Ca(BF4)2 (calcium tetrafluoroborate) (P4/nnc, #126) by DFT-r2SCAN -> misfit strain for the best symmetry-preserving match to Ge(001) 4.5 %, minimum matching area on Ge(001) within 2% lattice mismatch 145 Å², lattice mismatch strain with Ge(001) for the best simple match that retains symmetry 4.5 %, misfit strain for the best simple lattice match to Ge(001) 4.5 %